Calculated properties

Na₂PbI₄ in Imma, #74
functional: DFT-HSE06
computed minimum direct band gap: 2.040 eV
direction-averaged hole mass m_h (harmonic mean): 0.183 m₀

KClF₆ in R3̄m, #166, -0.8% biaxial strain in the (11-20) plane
functional: DFT-HSE06
computed minimum direct band gap: 4.548 eV
total energy per atom referenced to zero strain: 0.442 meV/atom
average in-plane stress (σ_xx + σ_yy)/2 (tensile > 0): -0.253 GPa

Al₄B₃P₃As₄ in R3m, #160, +1.5% uniaxial strain along [0001], other dimensions held
functional: DFT-PBEsol
computed minimum direct band gap: 0.440 eV

SnZnTe₂ in P3m1, #156
functional: BEEF-vdW
computed minimum direct band gap: 0.540 eV

Bi₂SiN₂O₂ in P3̄m1, #164
functional: evGW0@r²SCAN
computed minimum direct band gap: 2.116 eV
median ħω of optical transitions: 5.736 eV

C₂₄H₁₂Cl₆ in P1̄, #2
functional: TASK
computed minimum direct band gap: 1.818 eV

CaIn₂SiO₆ in Cc, #9, -3.6% biaxial strain in the (001) plane
functional: r²SCAN0
computed minimum direct band gap: 5.035 eV

aluminium selenide (Al₂Se₃) in I4₁md, #109
functional: WC
computed minimum direct band gap: 2.497 eV
experiment: Al2Se3 (wurtzite, P63mc): band gap = 3.1 eV (298 K)

C₁₂H₈N₂O₄ in P1̄, #2
functional: r²SCAN+D3(BJ)
computed minimum direct band gap: 2.682 eV

zinc metasilicate (ZnSiO₃) in Ibam, #72, +1% uniaxial strain along [001]
functional: AM05
computed minimum direct band gap: 3.744 eV

Pt₂SnGeSe₂ in P2₁, #4, -4.5% biaxial strain in the (001) plane
functional: DFT-HSE06
computed minimum direct band gap: 1.482 eV
total energy per atom referenced to zero strain: 77.06 meV/atom
average in-plane stress (σ_xx + σ_yy)/2 (tensile > 0): -14.77 GPa

SnBrI in Pnma, #62, +1.5% biaxial strain in the (001) plane, other dimensions held
functional: GW (G0W0@HSE06)
computed minimum direct band gap: 3.682 eV

ScGeBiTe₄, ultrathin sheet, +1.5% biaxial strain in its plane
functional: evGW0@r²SCAN
remark: doubtful: the step to a band edge, which was taken from another method's bands, may not hold here
computed minimum direct band gap: 1.435 eV

Ga₄AlAs₃Sb₂ in Imm2, #44
functional: MS-PBEl
computed minimum direct band gap: 0.375 eV

NaLiZnO₂ in P3m1, #156, -3.6% uniaxial strain along [0001], other dimensions held
functional: DFT-r2SCAN
computed minimum direct band gap: 2.450 eV

Cs₂Hg₂Br₂I₃Cl in Pm, #6, +0.8% uniaxial strain along [001]
functional: RS-DDH
computed minimum direct band gap: 4.098 eV

germanium(IV) fluoride (GeF₄) in I4̄3m, #217, at 3 GPa
functional: DD-r²SCANH
computed minimum direct band gap: 12.17 eV
median ħω of optical transitions: 21.11 eV

KNaSrCaI₆ in R3, #146
functional: AM05
computed minimum direct band gap: 4.375 eV

C₅Cl₂BrI₂N in P2₁/c, #14
functional: DD-PBE0+SOC
computed minimum direct band gap: 4.347 eV

double perovskite Sr2AlTaO6 in Fm-3m, -2% uniaxial strain along [110]
functional: AM05
computed minimum direct band gap: 3.508 eV

C₃₄H₂₂S₄ in C2/m, #12
functional: r²SCAN+D3(BJ)
computed minimum direct band gap: 1.000 eV

SiGe5 in P21/m
functional: DFT-r2SCAN
computed minimum direct band gap: 0.772 eV

BaCu₂O₂ in I4₁/amd, #141
functional: vdW-DF-C09
computed minimum direct band gap: 1.475 eV

Pb6SSe4Te in P3m1
functional: DFT-HSE06
computed minimum direct band gap: 0.841 eV

CsCuF₆ in R3̄, #148, on the lattice of CsAuF6
functional: DFT-r2SCAN
computed minimum direct band gap: 1.351 eV

LiNbFeSn in F4̄3m, #216, +1% biaxial strain in the (001) plane
functional: DFT-HSE06
computed minimum direct band gap: 1.756 eV
total energy per atom referenced to zero strain: 2.390 meV/atom
average in-plane stress (σ_xx + σ_yy)/2 (tensile > 0): 2.981 GPa

KAuSe₂O₈ in P1̄, #2
functional: PBE0
computed minimum direct band gap: 4.693 eV
median ħω of optical transitions: 10.19 eV

Ba2YAgO4 in P4/mmm
functional: mTASK
computed minimum direct band gap: 3.981 eV

MgCu₂SnS₄ in P4̄2m, #111
functional: DFT-HSE06
computed minimum direct band gap: 1.411 eV
direction-averaged hole mass m_h (harmonic mean): 0.512 m₀
experiment: MgCu2SnS4 (I-42m): band gap = 1.6 eV

AsH₄Br in P4/nmm, #129
functional: HSE06+D3
computed minimum direct band gap: 5.036 eV

NiCdF6 in R-3, +2% uniaxial strain along [0001]
functional: DFT-HSE06
computed minimum direct band gap: 3.846 eV
direction-averaged hole mass m_h (harmonic mean): 3.345 m₀

AuRhGeS4 in Imma
functional: DFT-HSE06
computed minimum direct band gap: 1.379 eV
direction-averaged hole mass m_h (harmonic mean): 0.733 m₀
median ħω of optical transitions: 4.013 eV